OH-terminated β-Ga2O3(010) with 5.8 terminal and 5.8 bridging hydroxyls per nm², surface Ga atom (bonded to 3 O, and to 2 F of the adsorbate; 1.5 Å below the adsorbate-free surface's top heavy atom) beside reacted MoF6 (split into F5MoO (with O from the slab, on Ga) and F (on Ga)), areal coverage of 0.73 per square nanometer by r²SCAN+rVV10 (remark: other products may be lower) => min. Ga-O bond distance 1.83 Å, longest Ga–O bond length 1.90 Å, minimum Ga–F bond distance to the adsorbed species 1.83 Å, max. Ga-F bond length (substrate-adsorbate) 2.10 Å
interstitial Ag in amorphous Ga2O3, Fermi energy at midgap by HSE06 on r²SCAN geometries (remark: not checked against measurements; a learned potential made the glass) => thermodynamically stable charge state 1 e
a free-standing (001) film of 10 cation layers cut from rutile (P42/mnm) TiO2, 2×2 cell, with 8 HF taken up on each face per 84 Å² cell by one-shot HSE06 on r²SCAN+rVV10 orbitals and geometries (remark: not checked against measurements; sensitive to the arrangement of H; one-shot gaps come out too wide in this compound; the k-mesh can miss a band edge) => electron affinity (EA) at the higher-vacuum-level face 4.44 eV, electron affinity of the surface with the lower vacuum level 4.41 eV, calculated band-gap energy (counting any surface states) 4.0 eV
baddeleyite (ZrO2), F-F pair (F_i–F_O), charge +1, spin 1/2, on the O site with 3 Zr at a mean 2.09 Å, about C1 symmetry, nucleus: Zr with 7 O at 2.05 to 2.27 Å, 3.53 Å from the atom with the most spin by HSE06 (remark: the isotropic part is numerically unsure by about 3 MHz; the isotropic part lacks core polarization) => isotropic hyperfine parameter a for zirconium-91 1.60 MHz
OH-terminated α-cristobalite SiO2(101) with 4.9 single Si-OH groups per nm², band of the Al-C stretch of CH3 bonded to Al (mixed with the antisymmetric Al-O stretch of O bonded to two Al and C; one mode per cell) at the reacting site after the step O-SiMe3* + [AlMe2(OiPr)]2 → O-Al2Me3(OiPr)2* + SiMe4 (earlier: SiMe3(NMe2) binds at O-H and loses NMe2 as HNMe2), lateral cell size 1.6 nm² by r²SCAN+rVV10 (remark: such values missed their lab check in r2SCAN+rVV10; the product may have lower forms; less sure, as it couples to atoms that were held) => ω_harm 709 cm⁻¹, harmonic wavenumber ν̃ of the deuterated analogue (D instead of H) 666 cm⁻¹
Rh growth on Rh(211) by thermal ALD with (1,3-cyclohexadiene)(ethylcyclopentadienyl)rhodium followed by HCOOH, doses: 10 Pa for 2 s then 100 Pa for 10 s, with 5 s purges, chd: 1,3-cyclohexadiene by a mean-field microkinetic model on optB88-vdW//rev-vdW-DF2 (worse than guessing on published processes) (remark: this model missed its lab check; every site acts as a step edge in the model; the precursor already loosens a ligand as it lands; the model has no sink for the precursor's carbon, so any that stays limits growth; no growth of Rh, with solid C favoured; that may be false, as this functional puts deposition too far uphill) => net Rh growth per cycle at 100 °C 0.00 atoms/nm², net Rh growth per cycle at 200 °C 0.0070 atoms/nm², net Rh growth per cycle at 300 °C 0.060 atoms/nm²
fivefold-coordinated site on CrF3(01-12), reaction Cr(CH3)2* + F* + Al(CH3)3(g) → Cr(CH3)3* + AlF(CH3)2(g) at a top Cr atom (originally bonded to 5 F), lateral cell area of 1.27 nm² by RPBE//r²SCAN+rVV10 (remark: not checked against measurements; a state may be metastable; includes a rearrangement of the surface; its electronic state is in doubt) => reaction energy of ligand uptake 0.80 eV
solid Os(C9H12)(C6H10)(CO) (C9H12 has SMILES C1=CC2CC=CC(C1)C2, C6H10 has SMILES C=C(C)C(=C)C), molecular crystal, SG P-1, 2 f.u./primitive cell, hypothetical packing modeled on the Ru analog by rev-vdW-DF2 (remark: this method missed its lab check on differences between like compounds; this functional's sublimation energies depend on the pseudopotentials) => static sublimation energy without vibrational contributions 111.9 kJ mol⁻¹, sublimation enthalpy ΔH_sub at 298 K 107.8 kJ mol⁻¹, negative of the intermolecular lattice energy 114.0 kJ mol⁻¹, ΔE_relax (isolated molecule, crystal geometry → optimized geometry) -2.1 kJ mol⁻¹
the aqueous cleavage of the Si-N bond of SiF3-N(SiH3)2 (a cluster model of silicon nitride) by H3PO4 with H3O⁺, 3 further explicit waters, etchant at 1 mol/L, its parts already together, associative path by ωB97M-V/SMD//B3LYP-D4 (remark: this method missed its lab check; ωB97M-V's Si-N barriers are far below those from measured etch rates) => Δ‡G at 25 °C (greatest increase from the reactants or any preceding local minimum) 43.6 kJ mol⁻¹, log10 k (Eyring, per bond, k in s⁻¹, 25 °C, 1 M preassociated etchant) 5.2
Ge, Si-S pair (Si_Ge–S_Ge), at the measured lattice, charge +1, spin 1/2, about Cs symmetry, nucleus: Ge with 3 Ge at 2.42 Å, with the most spin by HSE06 (remark: the isotropic part lacks core polarization) => isotropic ⁷³Ge hyperfine constant -168 MHz, anisotropic ⁷³Ge hyperfine coupling constant b (A∥ = a + 2b) -23.3 MHz
Si2H6 adsorbed on Si-terminated CoSi2(111) precovered with 9.0 Cl per nm², 1.12 nm² cell by rev-vdW-DF2 (remark: the surface itself rearranges; may include a further rebuilding of the surface) => sum of net atomic Bader charges over the adsorbate 0.01 e, work function change upon adsorption, ΔΦ 0.01 eV, maximum harmonic vibrational wavenumber of the adsorbate 2172 cm⁻¹
wurtzite Al0.67Sc0.33N(0001) film sandwiched between Ti-terminated TiN(111) electrodes under short-circuit conditions, 8-cation-plane film with zigzag chains of the minority cation, rock-salt TiN strained to the film lattice, abrupt single-domain model, top interface with Ru substituted for the electrode's first-plane metal, P directed away from it by r²SCAN+rVV10 (remark: not checked against measurements; the electrode is strained by up to 5.6%; an electrode reconstructed) => change in the top-interface n-type Schottky barrier height relative to the unmodified interface 0.95 eV